Simulation summary

When Pd3Te2Se2 (Cm) is calculated with HSE06, the computed bandgap energy is 0.00 eV. We ran r2SCAN+SOC on the neutral boron interstitial in ScPd14Zn (P4/mmm) (32 atoms per supercell) and found that its average DOS within approximately ±0.4 eV of the Fermi level is 0.877 states/eV per atom. When a (0001) film of FeCo4 (about 8 Å thick ({111} on the underlying cubic axes), with Ni for the outermost Co) is calculated with rev-vdW-DF2+SOC, the work function Φ is 4.61 eV. When the neutral copper interstitial in ordered Cd0.75Zn0.25S (Pm) (32 atoms per supercell) is calculated with vdW-DF-cx, the computed width of the largest electronic gap close to EF is 0.815 eV and the computed E_gap (HOMO-LUMO) is 0.000 eV.